formula	symmetry	method	result
Hf3Zr3GaSb2	P-62m	r2SCAN meta-GGA	lattice constant a 7.551 Å; lattice constant c 3.923 Å; density 9.621 g/cm³; mean distance to the nearest neighbour 2.849 Å; shortest distance between two atoms 2.680 Å
Sr4Mg3Zn2	C2/m	r2SCAN meta-GGA	lattice constant a 17.59 Å; lattice constant b 4.455 Å; lattice constant c 8.049 Å; density 3.067 g/cm³; mean distance to the nearest neighbour 3.104 Å; β of the conventional cell 107.9 °